First-principles data

[DD-r2SCAN] monoclinic HfO2 (P2_1/c, no. 14), C_{O}-La_{Hf} pair, 3-fold Hf-coordinated O site, mean distance 2.08 Å, total magnetic moment 0 μB for q = +3 and 1 μB for q = +2 (remark: it has rearranged away from the named sites; the host also self-traps holes; such values missed their lab check): vertical transition energy for radiative hole capture, initial charge state +2 = 1.81 eV, vertical photoionization energy for hole emission from charge state +3 = 4.78 eV
[HSE06] Si-I, Au_{Si}-Ge_{Si} pair, total magnetic moment 3 μB for q = 0 and 2 μB for q = -1, metastable configuration at q = -1 (remark: the spin is unsure; the pair isn't bound at some charges; such energies were too low in their lab check): vertical PL energy, conduction band electron captured by the defect at q = 0 = 0.24 eV, E_opt (vertical), electron photoionization to the conduction band from charge -1 = 0.55 eV, vertical transition energy for radiative hole capture, initial charge state -1 = 0.59 eV, vertical photoionization energy for hole emission from charge state 0 = 0.90 eV
[HISS] HfZrO4 (Pc), W on Hf's site next to interstitial H, net spin 2 μB at charge +1 and 1 μB at charge 0, in a metastable form at charge 0 (remark: the host also self-traps holes; such values missed their lab check): vertical transition energy for radiative hole capture, initial charge state 0 = 4.31 eV
[HSE06] monoclinic ZrO2 (P2_1/c, no. 14), As_{Zr} defect, μ_tot(q = 0) = 1 μB, μ_tot(q = -1) = 0 μB (remark: one charge is never the lowest (negative U); the host also self-traps holes; such energies were too low in their lab check): vertical transition energy for radiative hole capture, initial charge state -1 = 0.83 eV, vertical photoionization energy for hole emission from charge state 0 = 3.13 eV